transition-state theory on optB88-vdW//r2SCAN+rVV10 (no better than guessing on published processes) gives the initial uptake of MoO2Cl2 after the inhibitor (dimethylamino)trimethylsilane (100 Pa; a layer with a one-molecule gap in each cell wherever it stays) on bare Mo(110) vs. AlN(0001) with θ(NH₂) = 0.75 and θ(NH₃) = 0.25 per top Al atom (under 10 Pa of precursor) (remark: r2SCAN+rVV10 missed its lab check on sticking probabilities; first steps on ideal surfaces, not a film's selectivity; the limits are for a further step that takes 1 s or no time; this approach missed its lab check on selectivity; uptake on AlN is rough; uptake on Mo(110) may be too high) a minimum log10 ratio of the uptake rate on Mo(110) to that on AlN at 250 °C of 3.0, a minimum log10 ratio of the uptake rate on Mo(110) to that on AlN at 400 °C of 3.7, a minimum log10 ratio of the uptake rate on Mo(110) to that on AlN at 550 °C of 4.0, an orders of magnitude by which uptake on Mo(110) is faster than on AlN at 250 °C, upper limit of 6.0, an orders of magnitude by which uptake on Mo(110) is faster than on AlN at 400 °C, upper limit of 5.9 and an orders of magnitude by which uptake on Mo(110) is faster than on AlN at 550 °C, upper limit of 5.9.